Computed values

r2SCAN with HSE06's shift run on amorphous Ge0.37S0.31As0.26Ga0.06 (remark: a learned potential made the glass; this method failed a lab check: Tauc gap, between like materials) finished: calculated Tauc gap = 0.765 eV
r2SCAN with HSE06's shift run on amorphous Al0.52Nb0.29Hf0.14Si0.05O1.89 (remark: a learned potential made the glass) finished: calculated Tauc gap = 4.54 eV, n at 633 nm = 1.911
r2SCAN with HSE06's shift run on amorphous Se0.72Ge0.22Sb0.06 (remark: a learned potential made the glass; this method failed a lab check: Tauc gap, between like materials) finished: calculated Tauc gap = 1.65 eV
r2SCAN with HSE06's shift run on amorphous Ge0.38Se0.37As0.25 (remark: a learned potential made the glass; this method failed a lab check: Tauc gap, between like materials) finished: calculated Tauc gap = 0.924 eV
r2SCAN with HSE06's shift run on amorphous 69.6SiO2–21.7CaO–8.7Y2O3 (mol%) (remark: a learned potential made the glass) finished: calculated Tauc gap = 6.51 eV, n at 633 nm = 1.633
r2SCAN with HSE06's shift run on amorphous Ge0.45Te0.35Se0.2 (remark: a learned potential made the glass; this method failed a lab check: Tauc gap, between like materials) finished: calculated Tauc gap = 0.382 eV
r2SCAN with HSE06's shift run on amorphous silicon zirconium oxynitride (Zr/(Si+Zr) = 0.07, N/(N+O) = 0.2) (remark: a learned potential made the glass) finished: calculated Tauc gap = 4.05 eV, n at 633 nm = 1.641
r2SCAN with HSE06's shift run on amorphous Si0.55Al0.17Zr0.16Na0.12O1.73 (remark: a learned potential made the glass) finished: calculated Tauc gap = 5.96 eV, n at 633 nm = 1.620
r2SCAN with HSE06's shift run on amorphous Te0.71S0.2Ge0.09 (remark: a learned potential made the glass; this method failed a lab check: Tauc gap, between like materials) finished: calculated Tauc gap = 0.583 eV
r2SCAN with HSE06's shift run on amorphous Ta0.67Si0.33O2.33 (remark: a learned potential made the glass) finished: calculated Tauc gap = 4.96 eV, n at 633 nm = 1.880
r2SCAN with HSE06's shift run on amorphous hafnium zirconium silicon oxynitride (Zr/(Hf+Zr+Si) = 0.35, Si/(Hf+Zr+Si) = 0.17, N/(N+O) = 0.47) (remark: a learned potential made the glass) finished: calculated Tauc gap = 3.27 eV, n at 633 nm = 2.420
r2SCAN with HSE06's shift run on amorphous Hf0.4Ta0.35Ba0.25O1.93 (remark: a learned potential made the glass) finished: calculated Tauc gap = 5.19 eV, n at 633 nm = 1.991
r2SCAN with HSE06's shift run on amorphous hafnium aluminum zirconium silicon oxynitride (Al/(Hf+Al+Zr+Si) = 0.29, Zr/(Hf+Al+Zr+Si) = 0.23, Si/(Hf+Al+Zr+Si) = 0.12, N/(N+O) = 0.11) (remark: a learned potential made the glass) finished: calculated Tauc gap = 4.54 eV, n at 633 nm = 2.021
r2SCAN with HSE06's shift run on amorphous Sn0.52Zn0.27Ge0.21O1.73 (remark: a learned potential made the glass) finished: calculated Tauc gap = 2.56 eV, n at 633 nm = 1.982
r2SCAN with HSE06's shift run on amorphous Se0.49Ge0.23Sb0.22In0.06 (remark: a learned potential made the glass; this method failed a lab check: Tauc gap, between like materials) finished: calculated Tauc gap = 0.768 eV
r2SCAN with HSE06's shift run on amorphous Ge0.45Se0.39Ga0.16 (remark: a learned potential made the glass; this method failed a lab check: Tauc gap, between like materials) finished: calculated Tauc gap = 0.785 eV